First-principles data

Si40O40N18C10H14 model of amorphous SiOCN with 11 at.% hydrogen, reaction Si-O + HCl → Si-Cl + H-O of one molecule with one Si-O bond, at one 1.6 Å bond picked as typical, with the attacked Si bonded to 4 O, and the leaving O to 2 Si at an angle of 142° to the bond, with the molecule beside it, before it reacts; r²SCAN+rVV10 (remark: the glass is a bond-switching model); distance between the attacked Si and the leaving O 1.62 Å; d(Si–Cl) between the attacked atom and the Cl from the molecule 4.09 Å; separation between the incoming molecule's Cl and the transferred H 1.30 Å; leaving O–transferred H separation 1.75 Å
substrate-free ZrO2 film 6 cation layers thick, cut parallel to the (101) plane of the tetragonal P42/nmc crystal, indexed on a 3.6 × 3.6 × 5.2 Å cell, bare, doped with 1 Mg for Zr and 1 O vacancy per 45 Å² cell, dopants in the middle layers; LDA on r²SCAN+rVV10 geometries (remark: not checked against measurements; the doped film is only metastable; includes a rearrangement of a face); Mg doping energy relative to NaCl-structure MgO as reactant and monoclinic ZrO2 as product 1.420 eV per Mg; absolute change on doping in the vacuum-level difference between the two faces 0.32 eV
InGaZnO4 (amorphous, quench rate = 3 K/ps), O atom (bonded to 1 In, 1 Ga and 1 Zn; 2.98 Å from the defect) at an O vacancy with one H 3.6 Å away (charge -1; as H on metal; the missing O was bonded to 2 In and 1 Zn; the metals nearest to the vacant site are Zn at 1.4 Å, Ga at 1.5 Å, In at 2.4 Å, Zn at 2.9 Å and Zn at 3.5 Å); LAK on r²SCAN geometries (remark: such values missed their lab check; a learned potential made the glass; metals trap two of the electrons, and in HSE06 such forms are almost never as stable as charge +1); ¹⁷O C_Q 3.96 MHz
quartz (SiO2) (P3_221), copper–zirconium defect pair (Cu_i–Zr_Si), charge +1, atom: O with 1 Si at 1.63 Å, 1 Zr at 2.00 Å and 1 Cu at 2.04 Å, 2.0 Å from the defect; r²SCAN ΔSCF (remark: such values missed their lab check); ΔBE(O 1s) vs. defect-free bulk 0.49 eV; initial-state term of ΔE_B(O 1s) (defective minus perfect crystal) 1.33 eV; final-state contribution to the O 1s core-level shift relative to the perfect crystal -0.84 eV